DFT results

Calculations on WAlB (170) (No. 63) with PBEsol yield a specific surface energy of 2.2 J/m2.

With phonons at Γ and the response to a field (r2SCAN+rVV10), we obtain for Cd2SbAs (Pca21) a static permittivity entered in the AMSET transport calculation of 29.4 and an effective phonon energy for polar optical scattering of 11 meV.

Calculations on zinc-blende GaN (No. 216) with HSE06 yield a calculated smallest valence-to-conduction band separation at the same k-point of 2.97 eV and a calculated band gap with SOC of 2.96 eV. When GaN (F-43m) is measured, the band gap is 3.3 eV (zincblende, 0 K) and the band gap is 3.23 eV (β, 300 K, direct).

With r2SCAN, we obtain for the (110) surface of BaNi2P8 (I4/mmm) (no spin) a specific surface energy of 0.3 J/m2.

Calculations on GeSiB5 (010) (No. 8) with r2SCAN+rVV10 yield a specific surface energy of 2.6 J/m2.

With HSE06, we obtain for α-MgH2 (No. 136) a calculated VBM–CBM gap of 4.8 eV.

With Boltzmann equation in PET-MAD, on a structure that the potential relaxed and DFT didn't, we obtain for CsRb2Ag2GaSeS3 (No. 14) (temperature: 300) a relative weight of the Wigner coherence term in κ_lat at 300 K (BTE with an ML interatomic potential) of 52.02 %, a relative weight of the four-phonon channel in the scattering of phonons that carry heat, from MLIP-based Boltzmann transport at 300 K of 17.8 %, a MLIP-BTE mean free path Λ_50 at 50% thermal conductivity accumulation at 300 K of 3.1 nm, an a-axis lattice thermal conductivity at 300 K (BTE, machine-learned potential) of 0.29 W/mK, a κ_ph,b (300 K, MLIP + BTE) of 0.30 W/mK and a c-axis phonon thermal conductivity κ_ph at T = 300 K (Boltzmann transport equation, MLFF) of 0.21 W/mK.

Calculations on Be2Mn2Al3Rh5Se16 (No. 10) with r2SCAN yield a ρ of 5.86 g cm⁻³, a decomposition energy (negative if stable) of 27 meV atom⁻¹ and an E_coh of 4.05 eV atom⁻¹.

Calculations on Nb6InSi (No. 210) with PBEsol with the coupling to phonons yield a linear specific heat coefficient of 71.05 mJ/(mol K²).

With r2SCAN+rVV10, we obtain for NH4In8(PH4)I10 (No. 1) a formation energy per atom of -0.4 eV atom⁻¹.

Calculations on Ge7AsTe6 (No. 148) with revTPSS yield a magnetic moment of 0.0 Bohr magnetons per atom.

Calculations on Pt2ThSe4 (No. 88) with r2SCAN+rVV10 yield a ρ of 9.73 g cm⁻³, a decomposition energy (negative if stable) of 70 meV atom⁻¹ and an E_coh of 5.22 eV atom⁻¹.